DFT results

the interface of InP with Al0.0625Ga0.9375As0.5Sb0.5, (001) orientation, at the in-plane lattice constant of InP was studied in HSE06+SOC, where its electron barrier from the first layer into the second equals 0.223 eV, its hole barrier from the first layer into the second equals -0.783 eV, its calculated first layer's gap equals 1.38 eV and its calculated second layer's gap equals 0.824 eV.

Within DFT (PBEsol), B3LiN6Th2 (C2/c) is found to have a volume of 12 Å³/atom.

Within r2SCAN+rVV10 with HSE06 band edges, GaP(110) [F-43m] on top of Y6WO12(10-11) [R-3], lattice match 2 is found to have a valence offset (film less substrate) of 2.62 eV and a conduction offset (film less substrate) of 0.416 eV.

Within r2SCAN+rVV10 with HSE06 band edges, Fm-3m CaTe(100) on Ia-3 Lu2O3(100) is found to have a valence offset (film less substrate) of 3.45 eV and a conduction offset (film less substrate) of -0.239 eV.

Within r2SCAN with HSE06 band edges, a Tl/Ge(110) Schottky contact is found to have an electron barrier of 0.567 eV and a hole barrier of 0.0851 eV.

Within r2SCAN+rVV10 with HSE06 band edges, a Pt(110) [Fm-3m] contact on AlP(110) [F-43m] (remark: this method failed a lab check: a barrier's change between two metals on one substrate) is found to have an electron barrier of 0.840 eV and a hole barrier of 1.43 eV.

LaB6(111) [Pm-3m] grown on La2O3(0001) [P-3m1], lattice match 2 was studied in r2SCAN+rVV10, where its shortest distance across equals 1.55 Å and its interface dipole equals 0.962 eV.

Fm-3m NaF(100) on I-42d CuGaS2(101) was studied in r2SCAN+rVV10 with HSE06 band edges, where its valence offset (film less substrate) equals -3.47 eV and its conduction offset (film less substrate) equals 3.18 eV.